{"formula": "As2BIn4Sb3", "sg": "Cm, No. 8", "xc": "DFT (PBEsol)", "cell parameter a [Å]": 7.446, "lattice parameter b [Å]": 4.300, "cell parameter along the c axis [Å]": 18.03}
{"formula": "LaLuY2O6", "sg": "Pm", "xc": "SevenNet-l3i5 (machine-learned potential)", "average volume per atom [Å³ per atom]": 14.3}
{"formula": "Al (001)", "case": "6.0 Å thick film", "xc": "DFT (PBEsol)", "remark": "doubtful: it includes the strain energy of another functional's geometry", "specific surface energy [J/m2]": 1.05, "experiment": "Al (Fm-3m): mean surface energy 1.14 J/m² (in ultra high vacuum or helium)"}
{"formula": "ordered WTe0.25S1.75", "case": "2D sheet", "xc": "DFT (PBE)", "⟨dNN⟩ [Å]": 2.452, "separation of the outermost nuclei along the surface normal [Å]": 3.521, "cell parameter a [Å]": 6.438, "lattice parameter b [Å]": 11.67, "average distance between Te and its 3 nearest neighbours [Å]": 2.804, "average distance between S and its 3 nearest neighbours [Å]": 2.453}
{"formula": "B2NP", "sg": "P3m1, No. 156", "xc": "HSE06@PBE", "calculated smallest valence-to-conduction band gap at the same k-point [eV]": 1.827}
{"formula": "Zn5S4Se", "sg": "R3m", "xc": "Stillinger-Weber (force field)", "remark": "without LO-TO splitting", "highest-frequency Γ mode without LO–TO splitting [1/cm]": 467}
{"formula": "willemite-II N4Si3", "sg": "I-43d, No. 220", "case": "neutral Si vacancy (V_Si), in the nitrogen-rich limit, using a cell of 28 atoms", "xc": "DFT (PBEsol)", "remark": "doubtful: it includes the strain energy of another functional's geometry", "E_f [eV]": 8.01}
{"formula": "Cl2Co", "case": "2D sheet", "xc": "optB86b-vdW", "magnetization M [μB/atom]": 1.00}
{"formula": "ordered Zr0.5Hf0.5O2", "sg": "P-4m2, No. 115", "xc": "DFT (PBEsol)", "cell parameter a [Å]": 3.569, "cell parameter along the c axis [Å]": 5.154}
{"formula": "Cd2HgSeTe2 (11-20)", "sg": "P3m1, No. 156", "case": "6.8 Å thick film", "xc": "HSEsol", "E_vac − E_CBM [eV]": 3.86}
{"formula": "BIn2PSb2", "sg": "P3m1, No. 156", "xc": "DFT (PBE)", "D(E) averaged from about 0.2 eV below to about 0.2 eV above EF [states/eV per atom]": 0.140}
{"formula": "In4Ga2Se3S3", "sg": "Cm", "xc": "DFT-LDA", "remark": "doubtful: it includes the strain energy of another functional's geometry", "formation energy [eV/atom]": -0.51}